{"formula": "PdRb₂I₆", "sg": "Fm3̄m", "xc": "DFT (r2SCAN)", "total magnetic moment per atom [Bohr magnetons per atom]": 0.0}
{"formula": "Li4GeSe4", "sg": "Fmm2", "xc": "DFT (r2SCAN)", "formation enthalpy [eV per atom]": -1.0}
{"formula": "LiPO2F2", "sg": "Pnma", "xc": "PBE0", "total magnetic moment per atom [Bohr magnetons per atom]": 0.0}
{"formula": "Zr₂IBr₃", "sg": "Pmn2₁", "xc": "hybrid DFT (HSE06)", "calculated smallest direct gap [eV]": 0.95}
{"formula": "LiSrCl3", "sg": "P63/m", "xc": "r2SCAN+rVV10", "mass density [g/cm³]": 2.99, "atomization energy per atom [eV per atom]": 3.97}
{"formula": "chalcopyrite AgGaS2", "sg": "I-42d", "xc": "r2SCAN+rVV10", "calculated smallest direct gap [eV]": 1.57, "experiment": "band gap = 2.64 eV (chalcopyrite, 298 K, direct)"}
{"formula": "TiZnNa₂O₄", "sg": "P2/c", "xc": "DFT (r2SCAN)", "mass density [g/cm³]": 4.36, "energy relative to competing phases [meV per atom]": 32, "atomization energy per atom [eV per atom]": 4.83}
{"formula": "AuNi₃Si₆", "sg": "R3̄m", "xc": "DFT (r2SCAN)", "shear elastic modulus [GPa]": 64.9, "Young modulus [GPa]": 172}
{"formula": "FeKO₂", "sg": "Pna2₁", "xc": "DFT (r2SCAN)", "calculated smallest direct gap [eV]": 2.77}
{"formula": "In2Cr3O12", "sg": "R32", "xc": "r2SCAN+U", "formation enthalpy [eV per atom]": -1.7}
{"formula": "ReSiB", "sg": "Cmcm", "xc": "a learned potential, which relaxed it where DFT didn't", "MLIP-relaxed volume [Å3/atom]": 12.24, "formation energy of the structure optimised solely with a machine-learnt potential [eV per atom]": -0.160, "MLIP E_hull (MLIP-relaxed structure) [meV per atom]": 218}
{"formula": "Pb₂Zr₆Se", "sg": "P6̄2m", "xc": "DFT (r2SCAN)", "shear elastic modulus [GPa]": 48, "Young modulus [GPa]": 126}
{"formula": "FeAcO₃", "sg": "R3̄c", "xc": "r2SCAN+U", "cell volume per atom [Å3/atom]": 13}
{"formula": "Mn2Ir", "sg": "P4/mmm", "xc": "DFT (r2SCAN)", "cell volume per atom [Å3/atom]": 14}
{"formula": "Al3CrO4(OH)4", "sg": "Pm", "xc": "r2SCAN+rVV10", "cell volume per atom [Å3/atom]": 7}
{"formula": "Bi₄Mg₇Te", "sg": "R3̄m", "xc": "r2SCAN+rVV10", "cell volume per atom [Å3/atom]": 27}